Relaxed structures from a DFT study of these cases:
- N on O's site with added F near the interface of amorphous SiO2 on amorphous InGaZnO4 (model 2)
- N on O's site near the interface of amorphous SiO2 on amorphous InGaZnO4 (model 2)

They can include metastable forms and reference structures, such as a clean host or a free molecule. Learned potentials proposed many of the starting structures, and made any amorphous part.

A periodic cell (FGa20In20NO149Si35Zn20, charge +6), relaxed in r2SCAN:
246
Lattice="11 0 0 0 11 0 0 0 26.7144" pbc="T T T"
In 8.406 5.848 0.095
O 3.447 9.053 0.072
O 7.281 3.89 0.417
Zn 10.714 3.499 0.701
O 6.65 6.901 0.677
Zn 5.712 0.161 0.751
O 6.572 9.46 0.82
O 9.534 10.477 0.77
Ga 2.447 10.448 1.042
Zn 2.607 7.57 1.077
O 9.594 7.747 1.076
O 4.083 0.089 1.736
Zn 2.432 2.414 1.667
O 3.798 6.265 1.682
O 1.398 9.081 1.8
Zn 10.41 0.666 2.015
O 1.077 3.931 2.084
In 8.343 9.225 2.078
O 1.411 0.811 2.217
O 9.006 5.34 2.223
Zn 10.569 6.628 2.237
O 9.713 2.524 2.277
In 7.817 3.501 2.405
In 5.603 6.699 2.46
O 3.61 3.196 2.916
In 2.767 5.078 3.014
O 1.281 6.715 3.15
O 6.624 2.062 3.269
O 7.246 7.803 3.262
O 6.715 5.068 3.428
Ga 4.505 10.298 3.386
O 8.94 10.8 3.415
Ga 1.616 8.558 3.572
In 0.024 3.284 3.803
O 3.494 8.777 3.8
O 6.285 10.279 3.76
Ga 8.279 6.282 3.879
Zn 1.926 0.71 4.12
Zn 4.848 2.318 4.065
O 9.827 7.248 4.182
Ga 7.402 0.736 4.287
O 4.464 6.259 4.43
O 3.791 0.576 4.52
O 0.842 9.953 4.638
Zn 10.126 0.169 4.915
O 1.722 4.548 4.901
O 9.844 4.569 4.98
Zn 6.74 8.718 5.003
O 0.513 1.666 5.059
Ga 5.846 5.109 5.09
In 0.313 6.16 5.099
O 8.724 1.483 5.494
Ga 3.751 7.638 5.487
O 4.659 3.722 5.6
O 7.147 6.63 5.571
O 1.762 7.702 5.595
O 6.091 1.207 6.008
Ga 2.891 3.776 6.102
O 5.063 8.871 6.139
O 7.113 4.197 6.24
O 7.868 9.904 6.199
Ga 1.296 9.383 6.354
In 4.453 0.031 6.521
O 2.744 1.955 6.585
In 9.044 3.348 6.569
O 9.787 8.167 7.045
F 0.051 10.886 6.993
Zn 7.69 0.657 7.089
Ga 0.954 1.629 7.077
Zn 5.961 2.87 7.121
Ga 7.505 5.855 7.242
O 3.791 6.772 7.227
O 2.711 10.035 7.24
O 10.834 2.998 7.535
Ga 7.994 8.948 7.684
O 2.503 4.303 7.842
Zn 5.267 7.794 7.875
O 9.072 5.229 8.052
N 10.464 8.115 8.102
O 0.646 8.527 8.074
O 7.987 2.219 8.192
O 7.145 7.468 8.208
Zn 3.169 2.483 8.531
O 4.979 0.027 8.605
Ga 2.798 6.02 8.568
Zn 0.409 4.312 8.74
O 6.542 5 8.717
O 5.016 2.798 8.807
O 1.621 1.44 8.905
O 1.002 6.057 9.115
O 9.977 7.71 9.161
In 3.375 9.769 9.219
O 8.068 9.946 9.199
Ga 8.119 4.873 9.661
O 4.941 8.367 9.707
Ga 8.656 2.108 9.891
Ga 5.313 4.34 9.945
O 3.934 5.606 10.02
O 2.52 7.917 10.002
O 10.105 1.06 10.112
In 5.076 1.198 10.439
Ga 0.779 7.42 10.374
Zn 9.621 10.245 10.382
Ga 0.786 1.79 10.49
O 9.381 3.82 10.469
In 6.68 9.011 10.624
O 3.163 0.14 10.752
O 1.209 3.663 10.758
O 0.178 9.175 11.03
O 7.263 1.75 11.076
O 4.467 3.212 11.238
O 6.851 4.845 11.23
Ga 4.043 7.271 11.159
Ga 2.891 4.168 11.584
Zn 10.717 4.592 11.83
O 8.412 9.492 11.847
O 5.689 10.533 11.769
O 0.095 6.602 11.953
O 5.818 7.586 12.027
In 1.827 10.207 11.999
O 0.889 1.087 12.189
Zn 7.061 3.258 12.436
O 3.09 5.924 12.38
O 3.225 8.543 12.449
In 9.93 8.343 12.726
In 7.373 0.283 12.777
In 6.913 6.133 12.994
O 2.572 3.539 13.292
Zn 1.825 7.2 13.256
O 6.211 2.006 13.587
O 10.506 3.722 13.576
In 4.535 9.647 13.566
O 8.02 4.478 13.719
O 0.715 8.859 13.711
O 9.083 0.651 13.775
In 1.019 2.236 13.876
O 8.591 7.178 13.855
O 2.576 10.629 14.034
In 3.404 5.018 14.419
O 5.321 6.012 14.422
O 5.941 10.704 14.559
Si 9.312 4.08 14.661
Si 1.332 9.938 14.818
Si 5.713 1.297 14.961
O 9.139 9.337 14.951
O 0.194 0.057 15.101
Si 9.543 10.921 15.12
O 2.246 6.628 15.18
O 4.171 1.608 15.308
Si 8.364 7.954 15.307
O 6.749 7.998 15.433
O 8.937 2.793 15.538
O 4.232 8.2 15.537
O 1.712 2.69 15.683
O 9.842 5.175 15.733
Si 5.45 7.085 15.665
O 1.782 9.113 16.103
O 6.641 1.666 16.208
Si 3.184 2.49 16.241
Si 2.733 7.815 16.215
O 3.967 4.017 16.256
O 8.96 0.443 16.517
Si 8.186 1.867 16.634
O 8.938 7.339 16.645
O 5.302 6.197 16.983
Si 9.438 5.872 17.163
Si 4.774 4.753 17.548
O 3.09 1.959 17.723
O 2.921 7.503 17.747
O 8.229 5.102 17.886
O 5.996 3.843 17.998
O 8.235 2.488 18.104
O 10.619 6.106 18.209
O 0.676 0.822 18.384
Si 7.508 3.845 18.614
O 3.672 4.924 18.675
Si 1.928 1.798 18.844
O 9.778 9.801 19.2
O 1.332 3.223 19.307
Si 2.669 7.943 19.314
Si 10.795 0.045 19.532
O 1.134 7.633 19.643
O 3.085 9.476 19.557
Si 10.911 6.594 19.749
O 2.791 1.107 20.018
O 7.503 3.902 20.214
Si 3.82 5.434 20.228
O 9.909 1.148 20.345
O 3.571 7.017 20.254
O 9.699 7.449 20.414
Si 9.224 8.995 20.544
O 0.902 10.433 20.55
O 0.247 5.255 20.608
O 5.34 5.259 20.636
Si 2.493 10.617 20.558
Si 1.279 4.005 20.729
O 7.619 9.031 20.86
O 2.75 4.598 21.09
Si 6.503 4.453 21.377
Si 9.298 0.587 21.742
O 7.672 0.545 21.773
O 9.725 9.977 21.796
O 0.91 2.902 21.861
O 5.505 9.915 22.139
Si 7.102 10.026 22.06
O 3.021 10.564 22.058
O 5.774 3.243 22.164
O 7.25 5.477 22.34
O 9.909 1.492 22.943
Si 4.327 10.633 22.968
Si 0.336 2.227 23.191
O 4.86 1.092 23.401
O 8.802 7.407 23.364
Si 5.236 2.64 23.534
O 9.501 4.928 23.491
Si 8.197 5.904 23.558
O 7.645 9.731 23.58
O 1.227 1.154 24.063
O 3.866 3.335 24.148
O 0.319 3.365 24.345
O 0.833 5.91 24.282
Si 8.724 8.742 24.262
O 3.87 9.921 24.347
O 6.416 2.899 24.646
Si 10.671 4.812 24.556
O 10.123 9.389 24.723
O 3.057 7.343 24.756
O 7.504 5.744 24.986
Si 1.962 6.311 25.349
Si 3.904 8.629 25.274
O 5.447 8.177 25.371
Si 1.082 1.259 25.668
Si 3.405 3.488 25.677
O 8.046 8.331 25.718
O 2.69 4.926 25.923
O 10.194 4.861 26.145
Si 6.336 2.905 26.25
O 2.303 2.317 26.274
O 1.365 10.784 26.305
Zn 8.845 0.877 26.364
O 10.656 1.767 26.352
Si 6.617 8.224 26.435
O 4.729 3.135 26.618
O 1.189 7.108 26.564
In 10.875 8.949 26.557
O 6.934 1.392 26.693

A periodic cell (FGa20In20NO149Si35Zn20, charge +5, net moment 1 μB), relaxed in r2SCAN:
246
Lattice="11 0 0 0 11 0 0 0 26.7144" pbc="T T T"
O 6.953 1.395 0.019
O 3.424 8.958 0.121
In 8.478 5.874 0.224
O 7.306 3.909 0.413
O 6.626 6.829 0.643
Zn 10.713 3.45 0.672
O 6.73 9.445 0.668
Zn 5.778 0.113 0.814
O 9.564 10.431 0.799
O 9.594 7.684 1.13
Ga 2.462 10.411 1.085
Zn 2.55 7.465 1.195
O 4.127 0.015 1.732
Zn 2.42 2.425 1.68
O 3.839 6.151 1.658
O 1.334 9.107 1.826
O 1.08 3.934 2.015
Zn 10.448 0.567 2.118
In 8.345 9.181 2.134
O 1.451 0.796 2.223
O 9.721 2.442 2.173
O 9.026 5.274 2.21
In 7.856 3.424 2.441
Zn 10.584 6.563 2.371
In 5.618 6.58 2.478
O 1.393 6.743 2.942
O 3.534 3.18 3
In 2.749 5.1 3.102
O 7.291 7.679 3.239
O 6.656 1.966 3.275
O 6.716 4.964 3.45
Ga 4.513 10.225 3.4
O 8.99 10.731 3.428
Ga 1.57 8.484 3.633
O 6.324 10.175 3.646
In 0.053 3.269 3.718
O 3.466 8.736 3.795
Ga 8.307 6.134 3.936
Zn 4.876 2.307 4.039
Zn 1.955 0.726 4.165
O 9.896 7.071 4.252
Ga 7.389 0.62 4.355
O 4.464 6.217 4.431
O 3.834 0.549 4.495
O 9.605 4.368 4.716
O 0.871 9.953 4.659
Zn 10.177 0.12 4.957
O 0.499 1.688 5.001
O 1.583 4.584 4.96
Zn 6.747 8.598 4.983
Ga 5.859 5.084 5.145
O 8.73 1.313 5.529
Ga 3.73 7.606 5.496
O 4.661 3.684 5.568
In 10.985 5.951 5.6
O 7.176 6.539 5.567
O 1.711 7.634 5.565
O 6.151 1.109 5.967
Ga 2.877 3.784 6.074
O 5.093 8.825 6.09
O 7.848 9.819 6.118
O 7.122 4.167 6.312
In 9.038 3.188 6.416
Ga 1.336 9.335 6.36
In 4.472 10.998 6.489
O 2.73 1.968 6.569
O 9.995 8.372 7.004
F 0.126 10.97 7.012
Zn 6.027 2.759 7.078
Zn 7.676 0.501 7.227
Ga 0.977 1.693 7.159
O 9.6 5.473 7.241
O 3.848 6.772 7.205
O 2.783 9.986 7.213
Ga 7.731 5.753 7.264
O 10.801 3.04 7.506
Ga 8.159 8.86 7.586
O 2.558 4.352 7.791
Zn 5.4 7.699 7.837
O 7.986 2.2 8.115
O 7.313 7.387 8.132
N 10.534 8.316 8.148
O 0.714 8.681 8.129
O 5.06 0.043 8.529
Zn 3.18 2.628 8.566
Ga 2.804 6.037 8.554
O 5.087 2.856 8.721
Zn 10.833 4.593 8.651
O 6.984 4.962 8.891
O 1.665 1.52 8.954
O 0.924 6.101 9.019
O 8.153 9.978 9.029
In 3.548 9.678 9.169
O 5.14 8.305 9.685
Ga 8.581 2.447 9.831
O 2.639 7.791 9.806
Ga 5.394 4.322 9.898
O 4.098 5.65 9.891
O 10.015 1.335 10.106
Zn 9.646 10.453 10.244
O 9.389 4.218 10.282
Ga 7.983 5.477 10.332
Ga 0.876 7.443 10.28
In 5.1 1.196 10.356
Ga 0.735 1.942 10.463
In 6.91 8.909 10.633
O 3.262 10.992 10.717
O 0.14 9.137 10.788
O 1.202 3.727 10.867
O 7.258 2.02 11.071
O 4.348 3.126 11.062
O 8.259 7.092 11.15
Ga 4.089 7.224 11.107
O 6.506 4.911 11.431
Ga 2.892 4.09 11.637
O 5.836 10.598 11.591
Zn 10.747 4.664 11.849
O 8.53 9.782 11.784
O 0.251 6.621 11.899
In 1.744 10.211 11.863
O 0.903 1.118 12.102
O 5.657 7.854 12.226
O 3.183 5.865 12.314
O 3.08 8.495 12.268
In 9.814 8.22 12.416
Zn 6.94 3.389 12.585
In 7.428 0.429 12.694
In 6.972 6.412 12.997
Zn 1.787 7.211 13.176
In 4.584 9.61 13.201
O 2.66 3.51 13.371
O 8.142 4.698 13.534
O 0.586 8.911 13.541
O 6.187 2.04 13.639
O 10.52 3.736 13.589
O 9.061 0.839 13.815
In 1.034 2.216 13.84
O 8.614 7.406 13.947
O 2.579 10.579 13.864
In 3.509 5.091 14.358
O 5.872 10.663 14.387
O 5.42 6.067 14.469
Si 9.289 4.189 14.6
Si 1.305 9.931 14.635
Si 5.691 1.199 14.946
O 0.242 0.119 14.961
Si 9.592 0.075 15.111
O 2.253 6.646 15.08
O 9.037 9.565 15.165
O 4.174 1.562 15.356
Si 8.396 8.124 15.408
O 8.587 3.032 15.451
O 4.224 8.218 15.543
O 6.785 8.035 15.624
O 1.671 2.586 15.691
O 9.853 5.225 15.721
Si 5.459 7.148 15.715
O 1.723 9.112 15.943
Si 2.706 7.848 16.12
O 6.667 1.428 16.208
Si 3.159 2.475 16.216
O 3.917 4.026 16.218
O 9.225 0.759 16.516
Si 8.151 1.959 16.575
O 9.064 7.441 16.682
O 5.203 6.233 17.011
Si 9.443 5.932 17.139
Si 4.705 4.766 17.506
O 3.089 2.017 17.735
O 2.779 7.545 17.678
O 8.175 5.216 17.846
O 5.954 3.881 17.94
O 8.196 2.586 18.049
O 10.609 6.053 18.233
O 0.683 0.827 18.422
Si 7.466 3.934 18.538
O 3.63 4.889 18.671
Si 1.937 1.816 18.845
O 9.796 9.799 19.238
O 1.31 3.226 19.323
Si 2.615 7.955 19.253
O 3.019 9.488 19.536
Si 10.796 0.062 19.56
O 1.111 7.604 19.69
Si 10.883 6.567 19.755
O 2.804 1.121 20.023
O 7.454 3.958 20.15
Si 3.77 5.453 20.195
O 3.58 7.043 20.152
O 9.869 1.132 20.379
O 9.669 7.431 20.417
O 0.176 5.233 20.646
Si 9.228 8.985 20.561
O 0.895 10.486 20.616
Si 2.493 10.635 20.565
Si 1.244 4.009 20.736
O 5.265 5.253 20.688
O 7.624 9.024 20.899
O 2.689 4.664 21.09
Si 6.462 4.433 21.332
Si 9.31 0.559 21.791
O 9.729 9.944 21.84
O 7.685 0.512 21.887
O 0.919 2.888 21.867
Si 7.117 9.988 22.126
O 3.068 10.566 22.053
O 5.82 3.214 22.177
O 5.525 9.866 22.233
O 7.244 5.464 22.294
O 9.947 1.461 22.979
Si 4.334 10.615 23.018
Si 0.375 2.201 23.201
O 8.918 7.374 23.253
O 4.905 1.07 23.443
Si 8.29 5.904 23.387
O 9.484 4.837 23.485
Si 5.272 2.624 23.555
O 7.67 9.629 23.637
O 1.284 1.141 24.062
O 3.901 3.321 24.151
Si 8.788 8.652 24.249
O 0.355 3.358 24.338
O 0.794 5.915 24.285
O 3.844 9.917 24.396
Si 10.677 4.78 24.559
O 6.448 2.932 24.671
O 3.038 7.336 24.728
O 10.125 9.273 24.836
O 7.555 5.842 24.905
Si 1.952 6.308 25.343
Si 3.873 8.605 25.312
O 5.429 8.153 25.354
O 8.032 7.965 25.596
Si 1.128 1.224 25.672
Si 3.418 3.479 25.679
O 2.686 4.912 25.877
O 10.134 4.824 26.114
O 10.691 1.741 26.302
O 2.332 2.303 26.267
Si 6.354 2.899 26.285
O 1.421 10.758 26.307
Si 6.612 8.143 26.403
Zn 8.89 0.901 26.493
O 4.744 3.141 26.626
O 1.193 7.083 26.562
In 10.939 8.92 26.686
